First-principles data

CaPbTi₂O₅S (Amm2) by PW91 (remark: doubtful: the cell and its end members may not have kept one structure) -> excess enthalpy over a mechanical mixture of Amm2 Pb₂Ti₂O₅S and Amm2 Ca₂Ti₂O₅S 14.19 meV/atom